{"compound": "AlCu4Ge3Sr2", "space_group": "#115", "system": "neutral Ge monovacancy (4-fold site), 30-atom cell, from the pure elements", "method": "optPBE-vdW", "remark": "doubtful: it includes the strain energy of another functional's geometry", "formation energy E_f [eV]": 1.7}
{"compound": "Au4Ba8Rh", "space_group": "#166", "system": "neutral Au monovacancy (site 1 of 2), 26-atom cell, from the pure elements", "method": "rev-vdW-DF2", "remark": "doubtful: it includes the strain energy of another functional's geometry", "formation energy E_f [eV]": 0.9}
{"compound": "Cu8PdSc3", "space_group": "#156", "system": "neutral Pd-on-Sc antisite defect (next to 12 Cu and 4 Sc), 36-atom cell, from the pure elements", "method": "PET-MAD-S 1.6 (machine-learned potential)", "formation energy E_f [eV]": -0.5}
{"compound": "Al3GaInN5", "space_group": "#44", "system": "neutral In-on-Al antisite defect (site 1 of 3), 50-atom cell, from the pure elements", "method": "r2SCAN+D3(BJ)-ATM", "formation energy E_f [eV]": 3.3}
{"compound": "Nb3PdTi4", "space_group": "#47", "system": "neutral Pd monovacancy, 32-atom cell, from the pure elements", "method": "DFT-PBEsol", "formation energy E_f [eV]": 3.2}
{"compound": "Ba3NbFe2O9", "space_group": "P-3m1", "system": "neutral Fe vacancy, 30-atom cell, from the pure elements", "method": "DFT-PBEsol", "formation energy E_f [eV]": 3.8}
{"compound": "GaIn3Mg12", "space_group": "#123", "system": "neutral In-on-Mg antisite defect (site 3 of 5), 32-atom cell, from the pure elements", "method": "DFT-r2SCAN", "formation energy E_f [eV]": 0.0}
{"compound": "C4NbSi3", "space_group": "#6", "system": "neutral Si monovacancy (site 4 of 6), 32-atom cell, from the pure elements", "method": "DFT-PBEsol", "formation energy E_f [eV]": 4.5}
{"compound": "AlNiRuTi", "space_group": "#216", "system": "neutral Al-on-Ru antisite defect, 32-atom cell, from the pure elements", "method": "DFT-PBEsol", "formation energy E_f [eV]": 1.3}
{"compound": "GeSc2Te", "space_group": "#166", "system": "neutral Sc monovacancy, 28-atom cell, from the pure elements", "method": "DFT-PBEsol", "formation energy E_f [eV]": 4.0}
{"compound": "Pd14SnTi", "space_group": "#123", "system": "neutral Pd monovacancy (site 5 of 5), 32-atom cell, from the pure elements", "method": "DFT-PBEsol", "formation energy E_f [eV]": 1.5}
{"compound": "Ag14AuZn", "space_group": "#38", "system": "neutral Ag monovacancy (site 5 of 7), 32-atom cell, from the pure elements", "method": "DFT-r2SCAN", "formation energy E_f [eV]": 0.8}
{"compound": "Ag3Au", "space_group": "#139", "system": "neutral Ag monovacancy (site 2 of 2), 32-atom cell, Au-rich", "method": "PET-OMAD-S (machine-learned potential)", "formation energy E_f [eV]": 0.9}
{"compound": "Nb3Mo3PtAl", "space_group": "R3", "system": "neutral Mo-on-Nb antisite, 32-atom cell, from the pure elements", "method": "PET-MAD-S 1.6 (machine-learned potential)", "formation energy E_f [eV]": 0.2}
{"compound": "AlSn2Y", "space_group": "#123", "system": "neutral interstitial H atom, 32-atom cell, from the pure elements", "method": "rVV10", "remark": "doubtful: it includes the strain energy of another functional's geometry", "formation energy E_f [eV]": 0.9}
{"compound": "NbTa4Ti2", "space_group": "#2", "system": "neutral Ta-on-Ti antisite defect, 35-atom cell, from the pure elements", "method": "DFT-r2SCAN", "formation energy E_f [eV]": 0.0}